DFT results

* a-In-Zn-O (cation ratio In:Zn = 5:1), O atom (bonded to 3 In at 2.05 to 2.15 Å), non-defective cell, melt-quench realization 6: r2SCAN with semicore states (remark: such values missed their lab check; a learned potential made the glass) C_Q(¹⁷O) 4.27 MHz
* clean W(110), Cl atom (bonded to Si, and to W of the surface; one of 2 alike) of intact adsorbed Si(nPr)Cl3, adsorption density 0.88 nm⁻²: PBEsol ΔSCF on r2SCAN+rVV10 geometries (remark: not checked against measurements; at best metastable, as a reacted form is lower) core-level Cl 2p3/2 binding-energy shift (relative to Cl bonded to Si in gaseous Si(nPr)Cl3, after adding the adsorbate-free surface's work function) -0.81 eV
* TiSi (Pnma), neutral V_Si: optB86b-vdW on r2SCAN geometries (remark: not checked against measurements) E_f (bulk Si reference) 2.80 eV
* bare Si(100), with buckled dimers (p(2×2)), reaction SiH2(NHtBu)2 → SiH2(NHtBu)* + NHtBu* (dissociative adsorption), 1.18 nm² cell: HSE06-D3(BJ)//r2SCAN+rVV10 (remark: not checked against measurements) reactant adsorption energy (negative if bound) -2.20 eV, ΔE_rxn (separated reactants → product) -2.77 eV, ΔE from isolated reactants to the product in its lowest-energy configuration found -3.29 eV